Computed values

We ran GGA-PBE on a sheet of SnS2 and found that its ionization potential is 6.74 eV.
When NbSe2 [P63/mmc] is calculated with DFT-LDA, the formation energy is -0.90 eV/atom.